We ran DFT (r2SCAN) on CrCo (space group P4/mmm, no. 123) and found that its E_f is 0.22 eV per atom. We ran DFT (r2SCAN) on OsSbSe (space group P2₁/c, no. 14) and found that its shear modulus G is 98 GPa and its E-modulus is 241 GPa. When a dilute Pd solute in Ti₄CN₃ (space group R-3m, no. 166) is calculated with DFT (r2SCAN), the enthalpy of solution of Pd is 3.55 eV, the heat of solution of palladium at its solubility limit is 3.91 eV and the Pd impurity relaxation volume Ω_rel is 13.2 Å³. We ran DFT (r2SCAN) on Pd₂Cu₅Al (space group P4/mmm, no. 123) and found that its E_f is -0.28 eV per atom. When KSrBiWO6 (space group P42/nnm) is calculated with DFT (r2SCAN), the net spin moment is 0.00 μB per atom. When NiTiTe₂ (space group Pmna, no. 53) is calculated with r2SCAN+rVV10, the E_f is -0.67 eV per atom. We ran DFT (r2SCAN) on a neutral palladium monovacancy in LaPdCuSi₂ (space group I-4m2, no. 119) (in the palladium-rich limit) and found that its E_form is 2.16 eV. We ran DFT (PBEsol) on NiZnGa4 (space group I4/mcm) and found that its volume per atom is 15.1 A^3/atom. When Ba4Ga3Si (space group Pmm2) is calculated with DFT (r2SCAN), the average energy of a set of vacancies is 1.18 eV. We ran DFT (r2SCAN) on Sr₄Bi₃ (110) (space group I-43d, no. 220) and found that its E_surf is 0.57 J/m^2. We ran DFT (r2SCAN) on ordered Mg₀.₂Zn₀.₈O (space group P3m1, no. 156) and found that its CB to CB+1 separation ΔE at the CBM k-point is 0.71 eV, its closest approach in energy of the top valence band to the next lower band around the VBM is 0.00 eV, its minimum eigenvalue of the hole effective-mass tensor is 1.46 m0, its energy separation between the VBM and the opposite-spin valence band edge is 0.00 eV and its vertical energy spacing from the valence band edge to the next band below is 0.00 eV. We ran DFT (r2SCAN) on Y₂Re₃Si₅ (space group P4/mnc, no. 128) and found that its shear modulus G is 96 GPa and its E-modulus is 243 GPa.